Crystal  Space group  System  Theory  Remark  Result  lab value
intermetallic LaCo2Ga2  I4/mmm  -  DFT (r2SCAN)  -  average volume per atom 17.2 Å³ per atom  -
EuGe2-type barium disilicide  -  -  DFT (PBEsol)  -  basal-plane resistivity due to electron-phonon scattering at room temperature 22.71 micro-ohm cm; e-ph resistivity at room temperature (I ∥ c) 41.49 micro-ohm cm; λep 0.418; electronic mean free path at room temperature 7.867 nm  -
intermetallic Pd5Pt  P4/mmm  -  DFT (PBEsol)  without LO-TO splitting  highest optical phonon frequency at Γ 224 cm-1  -
yttrium silver telluride (YAgTe2)  P212121  -  DFT (LDA)  -  conduction-band effective mass 0.64 m_e  -
molybdenum diarsenide (MoAs2)  C2/m  uniaxially strained by +1.5% along [001]  DFT (PBEsol)  -  theoretical E_gap 0.00 eV  unstrained MoAs2 (C2/m): band gap = 0 eV (a metal, no gap)
titanium niobium gallium carbide (TiNbGaC)  P-6m2  -  DFT (LDA)  -  formation energy -0.73 eV per atom  -
RbHS  P21/m  -  DFT (PBEsol)  -  static k value 7.1  -
In4N4SZn  R3m  (0001) plane strained biaxially by -2%  DFT (PBEsol)  -  average volume per atom 15.7 Å³ per atom  -